Computed values

Formula  Symmetry  Theory  Result
CrMnRh6  P-6m2, no. 187  r2SCAN  average atomic basin volume of chromium from Bader analysis 9.6 Å^3; average atomic basin volume of manganese from Bader analysis 9.7 Å^3; average atomic basin volume of rhodium from Bader analysis 14.9 Å^3
Sr3Ta4O12F2  R-3m, no. 166  r2SCAN  average atomic basin volume of strontium from Bader analysis 16.2 Å^3; average atomic basin volume of tantalum from Bader analysis 9.0 Å^3; average atomic basin volume of oxygen from Bader analysis 14.5 Å^3; average atomic basin volume of fluorine from Bader analysis 16.7 Å^3
AgSbOSe  P21  r2SCAN  average atomic basin volume of silver from Bader analysis 20.6 Å^3; average atomic basin volume of antimony from Bader analysis 24.0 Å^3; average atomic basin volume of oxygen from Bader analysis 15.8 Å^3; average atomic basin volume of selenium from Bader analysis 29.5 Å^3
Sr2SiTe2S2  P2_1/m, no. 11  r2SCAN+rVV10  average atomic basin volume of strontium from Bader analysis 19.6 Å^3; average atomic basin volume of silicon from Bader analysis 9.8 Å^3; average atomic basin volume of tellurium from Bader analysis 44.3 Å^3; average atomic basin volume of sulfur from Bader analysis 30.1 Å^3
KGeIO6  P312, no. 149  r2SCAN  average atomic basin volume of potassium from Bader analysis 20.6 Å^3; average atomic basin volume of germanium from Bader analysis 6.2 Å^3; average atomic basin volume of iodine from Bader analysis 8.6 Å^3; average atomic basin volume of oxygen from Bader analysis 15.3 Å^3
TlPdBr3  C2/c, no. 15  r2SCAN+rVV10  average atomic basin volume of thallium from Bader analysis 33.3 Å^3; average atomic basin volume of palladium from Bader analysis 19.8 Å^3; average atomic basin volume of bromine from Bader analysis 31.9 Å^3
Fe3Ni3Pd2  Pmmm  r2SCAN  average atomic basin volume of iron from Bader analysis 10.8 Å^3; average atomic basin volume of nickel from Bader analysis 11.6 Å^3; average atomic basin volume of palladium from Bader analysis 15.7 Å^3
telluronevskite (Bi3TeSe2)  -  r2SCAN+rVV10  average atomic basin volume of bismuth from Bader analysis 28.7 Å^3; average atomic basin volume of tellurium from Bader analysis 40.9 Å^3; average atomic basin volume of selenium from Bader analysis 31.4 Å^3
MgIn2GaSn2  Ibam  r2SCAN  average atomic basin volume of magnesium from Bader analysis 7.4 Å^3; average atomic basin volume of indium from Bader analysis 28.4 Å^3; average atomic basin volume of gallium from Bader analysis 20.6 Å^3; average atomic basin volume of tin from Bader analysis 33.6 Å^3
InB3O6  Ibam, no. 72  r2SCAN  average atomic basin volume of indium from Bader analysis 11.6 Å^3; average atomic basin volume of boron from Bader analysis 1.3 Å^3; average atomic basin volume of oxygen from Bader analysis 12.8 Å^3
Hf2TiIn  I4/mmm, no. 139  r2SCAN  average atomic basin volume of hafnium from Bader analysis 20.4 Å^3; average atomic basin volume of titanium from Bader analysis 14.9 Å^3; average atomic basin volume of indium from Bader analysis 26.6 Å^3
YCr2SiC  Cmcm  r2SCAN  average atomic basin volume of yttrium from Bader analysis 14.3 Å^3; average atomic basin volume of chromium from Bader analysis 12.2 Å^3; average atomic basin volume of silicon from Bader analysis 20.3 Å^3; average atomic basin volume of carbon from Bader analysis 15.2 Å^3
SrLa7  Fm-3m, no. 225  r2SCAN  average atomic basin volume of lanthanum from Bader analysis 40.9 Å^3; average atomic basin volume of strontium from Bader analysis 24.3 Å^3
NiSi3P4  I-42m  r2SCAN  average atomic basin volume of nickel from Bader analysis 13.6 Å^3; average atomic basin volume of silicon from Bader analysis 9.3 Å^3; average atomic basin volume of phosphorus from Bader analysis 24.3 Å^3
Sr2AgAuSb2  P-6m2, no. 187  r2SCAN+rVV10  average atomic basin volume of strontium from Bader analysis 19.8 Å^3; average atomic basin volume of silver from Bader analysis 25.8 Å^3; average atomic basin volume of gold from Bader analysis 29.9 Å^3; average atomic basin volume of antimony from Bader analysis 35.9 Å^3
PbHgBr2  R-3m, no. 166  r2SCAN+rVV10  average atomic basin volume of lead from Bader analysis 25.1 Å^3; average atomic basin volume of mercury from Bader analysis 46.1 Å^3; average atomic basin volume of bromine from Bader analysis 37.5 Å^3